First-principles data

## BN (No. 216), native boron interstitial, charge 0, spin 1/2, about C2v symmetry, nucleus: B with 4 N at 1.54 to 1.58 Å, 2.43 Å from the atom with the most spin, mean of 2 alike
r2SCAN on HSE06 geometries results
quadrupole coupling eQVzz/h of ¹¹B: -0.25 MHz
net spin on the atom (in its Voronoi cell): 0.001 electrons